Computed values

At the HSE06 level, an N vacancy with added F near the interface of Si3N4 on the polar faces of GaN (1.4 Å into the amorphous Si3N4 from interface 2, the N face, (000-1), of GaN against Si3N4) (remark: one site in one model; not checked against measurements) shows an energy gain on capture of a free F atom (positive if bound) without change of the charge state 0 of 5.82 eV, an energy gain upon attaching an isolated fluorine atom with the electron chemical potential at the VBM of GaN of 6.17 eV, an energy released on binding a free F atom with the Fermi level in the middle of the GaN band gap of 4.57 eV and an energy released on binding a free F atom with the Fermi level at the bottom of the GaN conduction band of 4.82 eV. According to HISS, N substituting for O, with F added, near the a-SiO2/a-InGaZnO4 interface (1.3 Å into the amorphous InGaZnO4 from interface 1) (remark: one site in one model; includes a wider rearrangement of the stack; an unsure charge correction; its depth differs with its charge; not checked against measurements) has an energy gain on capture of a free F atom (positive if bound) without change of the charge state +6 of 5.31 eV, an energy gain on capture of a free F atom (positive if bound) without change of the charge state +4 of 4.76 eV, an energy gain on capture of a free F atom (positive if bound) without change of the charge state +3 of 4.08 eV, an energy gain on capture of a free F atom (positive if bound) without change of the charge state +2 of 4.47 eV, an energy gain on capture of a free F atom (positive if bound) without change of the charge state +1 of 5.25 eV and a binding energy Eb referenced to an isolated F atom, positive for a bound state, for the Fermi level at the valence band maximum of amorphous InGaZnO4 of 3.14 eV. At the HISS level, an O vacancy with added F near the interface of orthorhombic Hf0.5Zr0.5O2(100) on amorphous SiO2 (1.9 Å into the amorphous SiO2 from interface 1) (remark: one site in one model; the defect moves or rebonds away from this site; a nearby site is lower; a lower state of another sort isn't counted; not checked against measurements) shows a binding energy (positive if bound) relative to a free F atom (Fermi level at the VBM of orthorhombic Hf0.5Zr0.5O2) of 2.20 eV. At the r2SCAN level, a near-interface O vacancy plus F at the 4H-SiC(11-20)/SiO2 interface (0.6 Å into the amorphous SiO2 from interface 1) (remark: one site in one model; not checked against measurements) shows an energy gain on capture of a free F atom (positive if bound) without change of the charge state +1 of 6.09 eV, an energy gain on capture of a free F atom (positive if bound) without change of the charge state 0 of 3.59 eV, an energy required to remove the bound F as a free atom when the Fermi level lies at the 4H-SiC valence band maximum (VBM) of 6.00 eV, a binding energy relative to an isolated F atom with the Fermi level at midgap of 4H-SiC (positive = bound) of 4.70 eV and an energy released on binding a free F atom with the Fermi level at the bottom of the 4H-SiC conduction band of 4.75 eV.